Simulation summary

With PBEsol, we obtain for an Au_{Pt} center (site 4 of 5) in RuPt12Pd3 (P4/mmm) (1 in 24) an energy of substitution of 0.48 eV.
With PBEsol, we obtain for SrAu2Sn2 (P-1) a density of states N(E) averaged over approximately EF ± 0.4 eV of 0.385 states/eV per atom.
With PBEsol, we obtain for the (11-20) surface of InAu2Sb (R-3m) (6.3 Å film) (remark: doubtful: the cell's symmetry or starting geometry may have kept it from a lower structure) an E_surf of 0.76 J m⁻².
With HSE06, we obtain for Ti2Pt2In (100) (P4/mbm) (11.0 Å film) a density of states N(E) averaged over approximately EF ± 0.2 eV of 0.578 states/eV per atom.
Calculations on SrCuSF (P4/nmm) with HSE06 yield a heat of formation of -2.25 eV/atom.
With LDA, we obtain for NbCoSi (Pnma) a density of states N(E) averaged over approximately EF ± 0.4 eV of 0.547 states/eV per atom.
Calculations on a Si_{Ga} center (site 4 of 4) in Ga6AsSb5 (R3) (1 in 12) with PBEsol yield an energy of substitution of 1.14 eV.
With SOGGA, we obtain for Sb substituting for S in Rb2Cu2STe (Amm2) (1 in 6) a cell spin magnetic moment of 0.999 μB and a largest local magnetic moment (spin contribution) of 0.220 μB.
Calculations on a Bi_{Mg} center in BaMgH4 (Cmcm) (1 in 8) with revTPSS yield a computed largest eigenvalue gap in the neighborhood of the Fermi level of 1.002 eV and a computed electronic gap between occupied and empty levels of 0.301 eV.
Calculations on scheelite-type praseodymium arsenate with HSEsol yield a largest local magnetic moment (spin contribution) of 1.909 μB.
With r2SCAN+D3(BJ), we obtain for Hf2Zr2TaS10 (P-3m1) a length of lattice vector a of 3.593 Å and a lattice parameter c of 29.31 Å.
With r2SCAN, we obtain for a Cd_{Zn} center (site 1 of 2) in MgTiRh4Zn2 (P4/mmm) (1 in 8) an energy of substitution of 1.10 eV.
Calculations on S substituting for O (next to 3 Lu) in Y2LuScO6 (P-6m2) (1 in 18) with r2SCAN+rVV10 (remark: doubtful: it includes the strain energy of another functional's geometry) yield an energy of substitution of 4.50 eV.
Calculations on a C_{N} center (3-fold site) in FeN4 (iron tetranitride) (P-1) (1 in 28) with HSE06 (remark: doubtful: the cell isn't fully relaxed) yield a density of states N(E) averaged over approximately EF ± 0.4 eV of 0.014 states/eV per atom, a cell spin magnetic moment of 1 μB and a largest local magnetic moment (spin contribution) of 1.061 μB.
With r2SCAN, we obtain for TaMoIr2Co4 (Amm2) a density of states N(E) averaged over approximately EF ± 0.4 eV of 0.625 states/eV per atom, a spin polarisation of the electronic states near the Fermi level of -23.29 % and a largest local magnetic moment (spin contribution) of 1.241 μB.
Calculations on V2Mo2Al3 (0001) (R-3m) (6.1 Å film) with AM05 yield a density of states N(E) averaged over approximately EF ± 0.2 eV of 0.946 states/eV per atom.